Simulation summary

With r2SCAN ΔSCF on r2SCAN+rVV10 geometries, we obtain for an N atom (in C8H20HfN2; bonded to 2 C and Hf; one of 2 alike) of the adsorbed product of the step O-Hf(NEt2)3* + H → O-Hf(NEt2)2* + HNEt2 (earlier: Hf(NEt2)4 binds at O-H and loses NEt2 as HNEt2) on silanol-terminated SiO2 (α-cristobalite, (101) face) with 4.9 single ≡Si–OH sites per nm² (surface coverage 0.61 nm⁻²) (remark: not checked against measurements; the product may have lower forms) a core-level N 1s binding-energy shift (relative to N bonded to 2 C and Hf in gaseous Hf(NEt2)4) of 0.01 eV, an initial-state part of the N 1s shift (relative to N bonded to 2 C and Hf in gaseous Hf(NEt2)4) of 0.51 eV and a final-state (screening) part of the N 1s shift (relative to N bonded to 2 C and Hf in gaseous Hf(NEt2)4) of -0.50 eV.
With r2SCAN ΔSCF on r2SCAN+rVV10 geometries, we obtain for an N atom (bonded to 3 H, and to Ta of the surface) of intact adsorbed NH3 on clean c-TaN(100) with a distorted structure (surface coverage 0.65 nm⁻²) (remark: not checked against measurements; the thin slab distorts; the surface is metastable, as it has a lower form; the slab is probably too thin, so it may be 0.4 eV off) a core-level N 1s binding-energy shift (relative to N bonded to 3 H in gaseous NH3, after adding the adsorbate-free surface's work function) of -1.12 eV, an initial-state part of the N 1s shift (relative to N bonded to 3 H in gaseous NH3, after adding the adsorbate-free surface's work function) of 2.32 eV and a final-state (screening) part of the N 1s shift (relative to N bonded to 3 H in gaseous NH3, after adding the adsorbate-free surface's work function) of -3.44 eV.
Calculations on La on Zr's site next to N on O's site in monoclinic ZrO2 (space group P21/c) (charge 0, on the O site with 4 Zr at 2.15 to 2.27 Å, atom: N with 1 O at 1.52 Å, 3 Zr at 2.11 to 2.38 Å and 1 La at 2.48 Å, part of the defect) with HSE06 ΔSCF on r2SCAN geometries (remark: such values missed their lab check) yield a core-level N 1s binding-energy shift (relative to N on O's site at charge -1) of 3.02 eV.
Calculations on an N atom (bonded to H and 2 C) of gaseous N,N'-dimethylacetamidine (HMe-amd) (isolated, in vacuum) with CCSD(T) with a fixed core hole on r2SCAN+rVV10 geometries yield a core-level N 1s binding-energy shift (relative to N bonded to 3 H in gaseous NH3) of -0.42 eV.
With r2SCAN ΔSCF on r2SCAN+rVV10 geometries, we obtain for an N atom (in C6H18HfN3; bonded to 2 C and Hf; one of 2 alike) of the adsorbed product of the step Hf(NMe2)4 → Hf(NMe2)3* + NMe2* on adsorbate-free Pt (111) facet (surface coverage 0.94 nm⁻²) (remark: not checked against measurements; the program warned about the relaxation's electronic state; the product may have lower forms) a core-level N 1s binding-energy shift (relative to N bonded to 2 C and Hf in gaseous Hf(NMe2)4, after adding the adsorbate-free surface's work function) of 0.34 eV, an initial-state part of the N 1s shift (relative to N bonded to 2 C and Hf in gaseous Hf(NMe2)4, after adding the adsorbate-free surface's work function) of 2.08 eV and a final-state (screening) part of the N 1s shift (relative to N bonded to 2 C and Hf in gaseous Hf(NMe2)4, after adding the adsorbate-free surface's work function) of -1.74 eV.
Calculations on an N atom (bonded to 2 H and C, and to Rh of the surface) of intact adsorbed tBuNH2 on adsorbate-free Rh (111) facet (surface coverage 1.01 nm⁻²) with RPBE ΔSCF on r2SCAN+rVV10 geometries (remark: not checked against measurements) yield a core-level N 1s binding-energy shift (relative to N bonded to 2 H and C in gaseous tBuNH2, after adding the adsorbate-free surface's work function) of 0.04 eV.
With HSE06 ΔSCF on r2SCAN+rVV10 geometries, we obtain for an N atom (in C8H24N4Ta; bonded to 2 C and Ta; one of 4 alike) of the adsorbed product of the step O-H* + Ta(NMe2)5 → O-Ta(NMe2)4* + HNMe2 on hydroxylated wurtzite-phase ZnO(10-10) carrying 3.0 terminal and 3.0 bridging OH with 3.0 co-adsorbed H2O per nm² (surface coverage 0.75 nm⁻²) (remark: not checked against measurements; the product may have lower forms) a core-level N 1s binding-energy shift (relative to N bonded to 2 C and Ta in gaseous Ta(NMe2)5, a mean over 5 such atoms) of -0.63 eV.
Calculations on an N atom (bonded to 3 Si at 1.65 to 1.78 Å; 2.8 Å from the defect's centre; 3.7 Å into the amorphous Si3N4 from the other interface) at an N vacancy (charge +1; 4.3 Å into the amorphous Si3N4 from the interface) in a stack of Si(001) with an overlayer of Si3N4 with r2SCAN ΔSCF on HSE06 geometries (remark: atoms' shifts narrowly missed their lab check; one small model of the interface) yield a core-level N 1s binding-energy shift (relative to the same atom without the defect) of 1.34 eV.
Calculations on an N atom (in C6H14N; bonded to 2 C, and to 2 W of the surface) of the adsorbed product of the step SiH3(NiPr2) → SiH3* + NiPr2* on bare W(110) (coverage 0.88 per nm²) with PBEsol ΔSCF on r2SCAN+rVV10 geometries (remark: not checked against measurements; the product may have lower forms) yield a core-level N 1s binding-energy shift (relative to N bonded to 2 C and Si in gaseous SiH3(NiPr2), after adding the adsorbate-free surface's work function) of -0.35 eV.
With PBEsol ΔSCF on r2SCAN geometries, we obtain for the Ca-B pair (Ca_{Ga}–B_{Ga}) in gallium(III) nitride (GaN) (charge -1, atom: N with 1 B at 1.46 Å, 2 Ga at 1.94 Å and 1 Ca at 2.28 Å, 1.5 Å from the defect) (remark: such values missed their lab check) a core-level N 1s binding-energy shift (relative to the perfect crystal) of -0.70 eV.
Calculations on an N atom (bonded to 6 Ti at 2.12 to 2.27 Å; 2.9 Å from the defect's centre; 2.2 Å into the electrode from the electrode's outer plane) at O on N's site (in the electrode's outer plane) in a stack of amorphous ZrO2 between TiN(001) electrodes with 5.2 more O per nm² with PBEsol ΔSCF on r2SCAN geometries (remark: atoms' shifts narrowly missed their lab check; one small model of the interface) yield a core-level N 1s binding-energy shift (relative to the same atom without the defect) of 0.07 eV, an initial-state part of the N 1s shift (relative to the same atom without the defect) of 0.05 eV and a final-state (screening) part of the N 1s shift (relative to the same atom without the defect) of 0.02 eV.
Calculations on an N atom (bonded to 2 C and Si, and to In of the surface; one of 2 alike) of intact adsorbed SiMe2(NMe2)2 on bare (111) surface of cubic bixbyite In2O3 (surface coverage 0.56 nm⁻²) with HSE06 ΔSCF on r2SCAN+rVV10 geometries (remark: not checked against measurements) yield a core-level N 1s binding-energy shift (relative to N bonded to 2 C and Si in gaseous SiMe2(NMe2)2) of 1.25 eV.
Calculations on an N atom (in C9H17HfN2; bonded to 2 C and Hf; accepting an H bond from N; one of 2 alike) of the adsorbed product of the step N-H* + HfCp(NMe2)3 → N-Hf(C5H5)(NMe2)2* + HNMe2 on (0001) face of beta-Si3N4 bearing 6.0 NH2 and 6.0 NH species per square nanometre (surface coverage 0.67 nm⁻²) with r2SCAN ΔSCF on r2SCAN+rVV10 geometries (remark: not checked against measurements; the product may have lower forms) yield a core-level N 1s binding-energy shift (relative to N bonded to 2 C and Hf in gaseous HfCp(NMe2)3, a mean over 3 such atoms) of -0.88 eV, an initial-state part of the N 1s shift (relative to N bonded to 2 C and Hf in gaseous HfCp(NMe2)3, a mean over 3 such atoms) of -0.05 eV and a final-state (screening) part of the N 1s shift (relative to N bonded to 2 C and Hf in gaseous HfCp(NMe2)3, a mean over 3 such atoms) of -0.83 eV.
With PBEsol ΔSCF on r2SCAN+rVV10 geometries, we obtain for an N atom (bonded to H and 2 C; donating an H bond to O) of intact adsorbed pyrrole on bare (101) surface of anatase TiO2 (surface coverage 0.86 nm⁻²) (remark: not checked against measurements) a core-level N 1s binding-energy shift (relative to N bonded to H and 2 C in gaseous pyrrole) of -0.82 eV.
With HSE06 ΔSCF, we obtain for an N atom (bonded to 2 Si at 1.66 to 1.70 Å and 1 As at 2.04 Å; bonded to the added As; 1.8 Å into the amorphous Si3N4 from the interface) at a Si dangling bond (backed by two N and one O) with As in place of the Si (charge 0; 0.4 Å into the amorphous Si3N4 from the interface) in a stack of SiO2-covered Si3N4 (remark: atoms' shifts narrowly missed their lab check; one small model of the interface) a core-level N 1s binding-energy shift (relative to the same atom without the defect) of -0.31 eV.
Calculations on an N atom (bonded to 1 H at 1.05 Å, 1 N at 1.52 Å and 2 Si at 1.92 to 1.96 Å; 1.5 Å from the defect's centre; 2.2 Å into the amorphous Si3N4 from the interface at the metal face (0001) of Al0.25Ga0.75N) at an N dangling bond (backed by two Si and one Ga) (charge +1; 1.4 Å into the amorphous Si3N4 from the interface at the metal face (0001) of Al0.25Ga0.75N) in a stack of Si3N4/Al0.25Ga0.75N stack with interfaces on the polar Al0.25Ga0.75N faces with r2SCAN ΔSCF on HSE06 geometries (remark: atoms' shifts narrowly missed their lab check; one small model of the interface) yield a core-level N 1s binding-energy shift (relative to the same atom without the defect) of 3.16 eV.
Calculations on an N atom (bonded to 4 Ta at 2.02 to 2.15 Å; 2.7 Å from the defect's centre; 0.4 Å into the electrode from the electrode's outer plane) at interstitial N (1.6 Å into the amorphous HfO2 from the electrode's outer plane) in a stack of amorphous HfO2 film with TaN(001) top and bottom electrodes and 4.8 × 10¹⁴ cm⁻² of extra oxygen with r2SCAN ΔSCF (remark: atoms' shifts narrowly missed their lab check; one small model of the interface; the stack has a lower, rebuilt form; includes a wider rearrangement of the stack) yield a core-level N 1s binding-energy shift (relative to the same atom without the defect) of -1.05 eV.
With r2SCAN ΔSCF on r2SCAN+rVV10 geometries, we obtain for an N atom (in C7H12NOZr; bonded to 2 C and Zr, and to Hf of the surface) of the adsorbed product of the step O-Zr(C5H5)(NMe2)2* + H2O → O-Zr(C5H5)(NMe2)(OH)* + HNMe2 (earlier: ZrCp(NMe2)3 binds at O-H and loses NMe2 as HNMe2) on hydroxylated monoclinic HfO2(-111) surface (2.3 terminal OH/nm², 2.3 bridging OH/nm²) (surface coverage 0.76 nm⁻²) (remark: not checked against measurements; the product may have lower forms) a core-level N 1s binding-energy shift (relative to N bonded to 2 C and Zr in gaseous ZrCp(NMe2)3, a mean over 3 such atoms) of 0.29 eV, an initial-state part of the N 1s shift (relative to N bonded to 2 C and Zr in gaseous ZrCp(NMe2)3, a mean over 3 such atoms) of 1.27 eV and a final-state (screening) part of the N 1s shift (relative to N bonded to 2 C and Zr in gaseous ZrCp(NMe2)3, a mean over 3 such atoms) of -0.98 eV.
With r2SCAN ΔSCF on HSE06 geometries, we obtain for an N atom (bonded to 1 Si at 1.78 Å and 3 Ga at 1.88 to 1.96 Å; 1.9 Å from the defect's centre; 0.9 Å into the GaN from the interface) at a Ga dangling bond (backed by three N) (charge +1; 1.0 Å into the GaN from the interface) in a stack of SiO2/GaN(1-100) interface (remark: atoms' shifts narrowly missed their lab check; one small model of the interface) a core-level N 1s binding-energy shift (relative to the mean line inside the GaN without the defect) of 1.05 eV.
Calculations on an N atom (bonded to 2 C and Hf, and to Ta of the surface; one of 2 alike) of intact adsorbed HfCp(NMe2)3 on adsorbate-free Ta (110) facet (surface coverage 0.81 nm⁻²) with RPBE ΔSCF on r2SCAN+rVV10 geometries (remark: not checked against measurements; partly dissociated, with a bond stretched by over 18%) yield a core-level N 1s binding-energy shift (relative to N bonded to 2 C and Hf in gaseous HfCp(NMe2)3, a mean over 3 such atoms, after adding the adsorbate-free surface's work function) of 0.57 eV.
Calculations on the Sc-Mg pair (Sc_{Al}–Mg_{Al}) in aluminum nitride (AlN) (charge -1, atom: N with 2 Al at 1.83 Å, 1 Sc at 2.00 Å and 1 Mg at 2.04 Å, 2.0 Å from the defect) with r2SCAN ΔSCF (remark: such values missed their lab check) yield a core-level N 1s binding-energy shift (relative to the perfect crystal) of -1.44 eV, an initial-state part of the N 1s shift (relative to the perfect crystal) of -1.24 eV and a final-state (screening) part of the N 1s shift (relative to the perfect crystal) of -0.20 eV.
With r2SCAN ΔSCF on r2SCAN+rVV10 geometries, we obtain for an N atom (bonded to C and W) of intact adsorbed W(NtBu)2(NMe2)2 on clean MgO(100) surface (surface coverage 0.57 nm⁻²) (remark: not checked against measurements; less sure, as electrons probably drifted into a level that the hole pulls down) a core-level N 1s binding-energy shift (relative to N bonded to C and W in gaseous W(NtBu)2(NMe2)2) of -0.48 eV and a final-state (screening) part of the N 1s shift (relative to N bonded to C and W in gaseous W(NtBu)2(NMe2)2) of -0.79 eV.
Calculations on an N atom (in C4H13N2Si; bonded to 2 C and Si) of the adsorbed product of the step O-H* + SiH(NMe2)3 → O-SiH(NMe2)2* + HNMe2 on chlorinated α-Al2O3(0001), with 5.1 terminal Cl and 5.1 bridging OH per nm² (coverage 0.73 per nm²) with r2SCAN ΔSCF on r2SCAN+rVV10 geometries (remark: not checked against measurements; the product may have lower forms) yield a core-level N 1s binding-energy shift (relative to N bonded to 2 C and Si in gaseous SiH(NMe2)3) of 1.59 eV, an initial-state part of the N 1s shift (relative to N bonded to 2 C and Si in gaseous SiH(NMe2)3) of 2.53 eV and a final-state (screening) part of the N 1s shift (relative to N bonded to 2 C and Si in gaseous SiH(NMe2)3) of -0.94 eV.
Calculations on an N atom (bonded to 1 H at 1.04 Å and 3 Ti at 2.14 to 2.16 Å; bonded to the added H; 4.2 Å into the electrode from the electrode's other outer plane) at interstitial H (3.6 Å into the electrode from the electrode's outer plane) in a stack of amorphous Al2O3 film with TiN(001) top and bottom electrodes with LAK ΔSCF on r2SCAN geometries (remark: atoms' shifts narrowly missed their lab check; one small model of the interface; the stack has a lower, rebuilt form) yield a core-level N 1s binding-energy shift (relative to the same atom without the defect) of 0.94 eV.
Calculations on an N atom (in F2HN, which has no bond to the surface; bonded to H and 2 F; donating an H bond to N) of reacted NF3 (split into F2HN (with H from the slab, with no bond to the surface) and F (on Ti)) on NH-terminated TiN(111) (1 ML of NH on the sites of the next N layer) (surface coverage 1.08 nm⁻²) with RPBE ΔSCF on r2SCAN+rVV10 geometries (remark: not checked against measurements; an idealized termination; other products may be lower; a charge-transfer final state, so the main line may lie higher) yield a core-level N 1s binding-energy shift (relative to N bonded to 3 F in gaseous NF3, after adding the adsorbate-free surface's work function) of -9.27 eV.
With HSE06 ΔSCF, we obtain for an N atom (bonded to 4 Ga at 1.98 to 2.15 Å and 1 Al at 2.21 Å; 4.9 Å from the defect's centre; 1.4 Å into the GaN from the interface at the Ga face (0001) of GaN) at an N vacancy (charge +3; 3.5 Å into the Al0.25Ga0.75N from the interface at the Ga face (0001) of GaN) in a stack of fully strained Al0.25Ga0.75N on (0001) GaN (remark: atoms' shifts narrowly missed their lab check; one small model of the interface; the alloy is an ordered stand-in) a core-level N 1s binding-energy shift (relative to the mean line inside the GaN without the defect) of 1.24 eV.
Calculations on an N atom (bonded to 1 Si at 1.89 Å, 1 Al at 1.96 Å and 2 Ga at 1.97 Å; bonded to the added Si; 1.3 Å into the Al0.25Ga0.75N from the interface at the metal face (0001) of Al0.25Ga0.75N) at a Ga dangling bond (backed by three N) with Si in place of the Ga (charge 0; 0.5 Å into the Al0.25Ga0.75N from the interface at the metal face (0001) of Al0.25Ga0.75N) in a stack of SiO2/Al0.25Ga0.75N stack with interfaces on the polar Al0.25Ga0.75N faces with HSE06 ΔSCF (remark: atoms' shifts narrowly missed their lab check; one small model of the interface) yield a core-level N 1s binding-energy shift (relative to the mean line inside the Al0.25Ga0.75N without the defect) of -0.05 eV.
With RPBE ΔSCF on r2SCAN+rVV10 geometries, we obtain for an N atom (in a molecule with no bond to the surface; bonded to 2 C and Si) of intact adsorbed SiH3(NiPr2) on adsorbate-free Ir (111) facet (surface coverage 0.98 nm⁻²) (remark: not checked against measurements; at best metastable, as a reacted form is lower) a core-level N 1s binding-energy shift (relative to N bonded to 2 C and Si in gaseous SiH3(NiPr2), after adding the adsorbate-free surface's work function) of -0.79 eV.
With PBEsol ΔSCF on r2SCAN+rVV10 geometries, we obtain for an N atom (bonded to 2 C and Sb, and to Cu of the surface; one of 2 alike) of intact adsorbed Sb(NMe2)3 on adsorbate-free Cu (111) facet (surface coverage 1.14 nm⁻²) (remark: not checked against measurements) a core-level N 1s binding-energy shift (relative to N bonded to 2 C and Sb in gaseous Sb(NMe2)3, after adding the adsorbate-free surface's work function) of -0.92 eV.
Calculations on an N atom (bonded to 4 Ga at 1.92 to 2.00 Å; 2.0 Å from the defect's centre; 1.5 Å into the GaN from the interface at the Ga face (0001) of GaN) at a Ga dangling bond (backed by three N) (charge 0; spin moment 1 μB; 0.8 Å into the GaN from the interface at the Ga face (0001) of GaN) in a stack of Al2SiO5/GaN(0001) interface with HSE06 ΔSCF (remark: atoms' shifts narrowly missed their lab check; one small model of the interface; the mean of any spin-split line) yield a core-level N 1s binding-energy shift (relative to the same atom without the defect) of -0.01 eV.
Calculations on Mg on Sc's site next to N on O's site in cubic Sc2O3 (space group Ia-3) (charge 0, on the Sc site with 6 O at 2.08 to 2.16 Å, atom: N with 1 O at 1.56 Å and 3 Sc at 2.04 to 2.24 Å, part of the defect) with PBEsol ΔSCF on r2SCAN geometries (remark: such values missed their lab check) yield a core-level N 1s binding-energy shift (relative to N on O's site at charge -1) of 2.67 eV.
Calculations on the N-N pair (N_{i}–N_{i}) in 4H-silicon carbide (4H polytype, charge -2, on the C site with 4 Si at 1.88 to 1.90 Å, atom: N with 1 C at 1.44 Å and 3 Si at 1.81 to 1.85 Å, part of the defect) with HSE06 ΔSCF on r2SCAN geometries (remark: such values missed their lab check) yield a core-level N 1s binding-energy shift (relative to N on C's site at charge +1) of -4.36 eV.